First-principles data

Calculations on AuGaSeS (C2) with DFT (PBEsol) yield an energy of formation of -0.35 eV per atom.
Calculations on Al5Ge3 (P1) with DFT-LDA (remark: doubtful: it includes the strain energy of another functional's geometry) yield an energy of formation of 0.11 eV per atom.
With DFT-LDA, we obtain for HfTiSe2Te2 (P-3m1) an energy of formation of -0.95 eV per atom.
With TM, we obtain for Hf4C3N (Cmmm) an energy of formation of -1.34 eV per atom.
Calculations on HfTaNb4N6 (P-6m2) with GAM yield an energy of formation of -0.55 eV per atom.
Calculations on SiS2 (P21/c) with DFT-LDA (remark: doubtful: it includes the strain energy of another functional's geometry) yield an energy of formation of -0.74 eV per atom. When SiS2 (Ibam) is measured, the formation enthalpy is -250.6 kJ/mol, or -0.8658 eV/atom (298 K).
With PET-OMat-S (machine-learned potential), we obtain for ScHfNi (P4/nmm) an energy of formation of -0.29 eV per atom.
Calculations on ZrSi2CGe2 (Imm2) with r2SCAN+rVV10 (remark: doubtful: it includes the strain energy of another functional's geometry) yield an energy of formation of 0.08 eV per atom.
With PET-OMAD-S (machine-learned potential), we obtain for Sr2Lu2AgAuS6 (Amm2) an energy of formation of -1.52 eV per atom.
With r2SCAN meta-GGA, we obtain for InB5Sb6 (P3m1) an energy of formation of 0.34 eV per atom.
With r2SCAN+D3(BJ), we obtain for Sb6S2Se2Te5 (C2/m) an energy of formation of -0.19 eV per atom.
With DFT (PBEsol), we obtain for AgCuGa (Cc) an energy of formation of -0.03 eV per atom.